First-principles data

| compound | symmetry | system | method | remark | energy of substitution [eV] |
|---|---|---|---|---|---|
| Nb2 S5 Se3 W2 | Pm | selenium-site antimony (SbSe) (site 1 of 3), substituted fraction x = 1/6 | r2SCAN+D3(BJ)-ATM | - | 2.16 |
| Pd1 Si1 Sr1 | P2_13 | palladium-site silver (AgPd), substituted fraction x = 1/16 | DFT (PBEsol) | - | 1.34 |
| rock-salt scandium nitride | - | scandium-site cadmium (CdSc), substituted fraction x = 1/27 | DFT (PBEsol) | - | 6.42 |
| Mg1 Sr2 Zn1 | R3m | magnesium-site calcium (CaMg), substituted fraction x = 1/7 | HSE06 hybrid DFT | - | 0.72 |
| Mg3Y2Cu | R-3m | Lu substituting for Y, 1 in 8 | PET-MAD-S 1.6 (machine-learned potential) | - | 0.07 |
| Pd5 Ti3 | P4/mmm | palladium-site niobium (NbPd) (next to 9 Pd and 5 Ti), substituted fraction x = 1/20 | OFR2 | doubtful: it includes the strain energy of another functional's geometry | 2.04 |
| Sc5 Si3 | P6_3/mcm | scandium-site tantalum (TaSc) (8-fold site), substituted fraction x = 1/30 | optB88-vdW | doubtful: it includes the strain energy of another functional's geometry | 0.78 |
| LaLuO3 | Pnma | Ba substituting for La, 1 in 8 | r2SCAN+D3(BJ)-ATM | - | 3.91 |